First-principles data

crystal & space group & case & theory & remark & result \\
\hline
HfZrO4 & P21 & F on O's site, site 2a at 0.43 0.14 0.37 & r2SCAN with HSE06 band edges & - & emission width at 300 K (hole capture at charge 0) 0.59 eV \\
Ca6SnO8 & Fm-3m & interstitial H & r2SCAN with HSE06 band edges & - & emission width at 300 K (hole capture at charge -1) 0.64 eV \\
ordered CaSe$_{0.2}$S$_{0.8}$ & C2/m, #12 & native S interstitial & r2SCAN with HSE06 band edges & - & emission width at 300 K (hole capture at charge -2) 0.62 eV \\
Ba1 Bi2 O4 & C2/m, #12 & O vacancy defect, site 4i at 0.34 0 0.58 & r2SCAN+rVV10 with HSE06 band edges & - & emission width at 300 K (hole capture at charge 0) 0.44 eV \\
Ba2CaWO6 & I4/m & La on Ca's site & r2SCAN with HSE06 band edges & further charges may be stable & emission width at 300 K (hole capture at charge 0) 0.62 eV \\
Al1 O4 W1 & C2/m, #12 & interstitial H & r2SCAN with HSE06 band edges & further charges may be stable & emission width at 300 K (hole capture at charge 0) 0.61 eV \\
KTbS2 & R-3m & interstitial S & r2SCAN+rVV10 with HSE06 band edges & further charges may be stable & emission width at 300 K (electron capture at charge +1) 0.39 eV \\
CaB4O7 & Pmn21 & C on O's site, site 4b at 0.23 0.86 0.66 & r2SCAN with HSE06 band edges & further charges may be stable & emission width at 300 K (hole capture at charge -2) 0.91 eV \\
ordered SnTe$_{0.5}$S$_{1.5}$ & C2/m, #12 & Al incorporated on the Sn sublattice, site 4i at 0.25 0 0.5 & r2SCAN+rVV10 with HSE06 band edges & - & emission width at 300 K (electron capture at charge 0) 0.30 eV \\
Al2 Ga1 N3 & Cm, #8 & Al vacancy defect, site 2a at 0.39 0 0.28 & r2SCAN with HSE06 band edges & - & emission width at 300 K (electron capture at charge -2) 0.59 eV \\
calcium thiogallate (CaGa$_{2}$S$_{4}$) & Fddd, #70 & N incorporated on the S sublattice, site 32h at 0.0 0.34 0.5 & r2SCAN with HSE06 band edges & - & emission width at 300 K (electron capture at charge 0) 0.56 eV \\
wurtzite gallium nitride & - & K incorporated on the Ga sublattice & DD-RSH-CAM & - & emission width at 300 K (electron capture at charge 0) 0.53 eV \\
Al5 Bi3 O12 & Ia$\bar{3}$d, #230 & N incorporated on the O sublattice & r2SCAN with HSE06 band edges & further charges may be stable & emission width at 300 K (electron capture at charge 0) 0.59 eV \\
zinc-blende ZnS & F-43m & Ge on S's site & DD-RSH-CAM & - & emission width at 300 K (electron capture at charge +1) 0.45 eV \\
Rh1 S1 Sn1 & P2$_{1}$/c, #14 & Cl incorporated on the S sublattice & r2SCAN with HSE06 band edges & further charges may be stable & emission width at 300 K (electron capture at charge +1) 0.19 eV \\
Al2 Ca1 Te4 & P4/nbm, #125 & Mn incorporated on the Al sublattice, site 2c at 0.75 0.25 0 & r2SCAN+rVV10 with HSE06 band edges & - & emission width at 300 K (electron capture at charge 0) 0.30 eV \\
O12 Y4 Zr3 & P$\bar{1}$, #2 & native O interstitial & r2SCAN with HSE06 band edges & - & emission width at 300 K (electron capture at charge +1) 0.65 eV \\
SrTe3O8 & P42/m & F on O's site, site 8k at 0.19 0.59 0.19 & r2SCAN with HSE06 band edges & - & emission width at 300 K (hole capture at charge -1) 0.63 eV \\
Lu2ZrO5 & Cmcm & O vacancy, site 8f at 0 0.05 0.62 & r2SCAN with HSE06 band edges & - & emission width at 300 K (hole capture at charge +1) 0.66 eV \\
DyPS4 & I41/acd & Dy vacancy, site 8a at 0 0.25 0.38 & r2SCAN with HSE06 band edges & further charges may be stable & emission width at 300 K (electron capture at charge +1) 0.54 eV \\
ordered In$_{0.25}$Al$_{0.75}$N & Cm, #8 & N antisite on the In site & r2SCAN with HSE06 band edges & - & emission width at 300 K (electron capture at charge +1) 0.64 eV \\
ζ-niobium pentoxide & - & F incorporated on the O sublattice, site 8f at 0.11 0.45 0.97 & r2SCAN with HSE06 band edges & further charges may be stable & emission width at 300 K (hole capture at charge 0) 0.54 eV \\
zinc-blende aluminum arsenide & F$\bar{4}$3m, #216 & As vacancy defect & DD-RSH-CAM & - & emission width at 300 K (hole capture at charge 0) 0.35 eV \\
zinc hexafluorotitanate (ZnTiF$_{6}$) & R$\bar{3}$, #148 & Nb incorporated on the Ti sublattice & r2SCAN with HSE06 band edges & - & emission width at 300 K (hole capture at charge 0) 0.72 eV \\